formula; functional; remark; energy relative to the P63/m phase [meV atom⁻¹]
willemite-II Si3N4; r²SCAN+D4; doubtful: it includes the strain energy of another functional's geometry; 90.64